Computed values

Cu2CdGeS3Se (Cm) by r2SCAN meta-GGA (remark: doubtful: two programs disagree under PBEsol) => harmonic mean of the directional hole effective masses 0.303 mₑ